According to r2SCAN molecular dynamics, one impact of a neutral 50 eV Ar atom on dimerized Si(100) (2×1) with a single Br chemisorbed on every dimer atom (at the instant of maximum force on the projectile, normal incidence onto a 0 K slab, aimed 0.1 Å from the highest Si, flight line 0.77 Å from Br (2.1 Å above the top) and 0.10 Å from Si (at the top)) (remark: one trajectory, not a mean) has a force F exerted on the projectile of 74.3 eV/Å, a projectile distance to the closest bromine atom of 1.45 Å, a projectile depth below the topmost host atom (negative if above) of -3.06 Å and a projectile kinetic energy E$_{k}$ of 17.00 eV. At the r2SCAN molecular dynamics level, one impact of a neutral 25 eV Ar atom on initially bare W(110), after adding 14.2 F per nm² (incident along the normal, aimed at a point 0.1 Å from the highest atom, which is F, on a line that passes 0.08 Å from F 1.6 Å above the top and 1.37 Å from W at the top, slab at 0 K, at the moment of the greatest force on the projectile) (remark: one trajectory, not a mean) shows a force F exerted on the projectile of 30.1 eV/Å, a projectile distance to the closest fluorine atom of 1.53 Å, a projectile depth below the topmost host atom (negative if above) of -2.74 Å and a projectile kinetic energy E$_{k}$ of 7.47 eV. At the r2SCAN molecular dynamics level, one impact of a neutral 25 eV H atom on clean MgO(100) surface (incident along the normal, on a line that passes 1.09 Å from O at the top and 1.11 Å from Mg at the top, slab at 0 K, at the moment of the greatest force on the projectile) (remark: one trajectory, not a mean) shows a force F exerted on the projectile of 54.3 eV/Å, a projectile distance to the closest magnesium atom of 0.80 Å and a projectile kinetic energy E$_{k}$ of 6.27 eV. According to r2SCAN molecular dynamics, one impact of a neutral 25 eV Ar atom on hydroxylated monoclinic HfO2(001), with 7.6 bridging OH per nm², after adding 7.6 HF per nm² (incident along the normal, aimed at a point 0.1 Å from the highest Hf atom, on a line that passes 0.70 Å from F at the top and 1.99 Å from H at the top, slab at 0 K, at the moment of the greatest force on the projectile) (remark: one trajectory, not a mean) has a force F exerted on the projectile of 24.1 eV/Å, a projectile distance to the closest fluorine atom of 1.61 Å and a projectile depth below the topmost host atom (negative if above) of -1.19 Å. According to r2SCAN molecular dynamics, one impact of a neutral 25 eV H atom on Si0.5Ge0.5(100)-(2×1), with one Cl on each dimer atom (incident along the normal, aimed at a point 0.1 Å from the highest Si atom, on a line that passes 0.64 Å from Cl 1.9 Å above the top and 0.10 Å from Si at the top, slab at 0 K, at the moment of the greatest force on the projectile) (remark: one trajectory, not a mean) has a force F exerted on the projectile of 56.4 eV/Å, a projectile distance to the closest chlorine atom of 0.83 Å, a projectile depth below the topmost host atom (negative if above) of -2.34 Å and a projectile kinetic energy E$_{k}$ of 15.77 eV. According to r2SCAN molecular dynamics, one impact of a neutral 5 eV F atom on non-crystalline SiO$_{2}$ having 1.4 free OH groups per nm² of surface (incident along the normal, aimed at a point 0.1 Å from the highest Si atom, on a line that passes 1.28 Å from O at the top and 1.96 Å from H 0.1 Å above the top, slab at 0 K, at the moment of the greatest force on the projectile) (remark: one trajectory, not a mean; a learned potential made the glass) has a force F exerted on the projectile of 14.2 eV/Å, a projectile distance to the closest silicon atom of 1.43 Å and a projectile depth below the topmost host atom (negative if above) of -0.47 Å.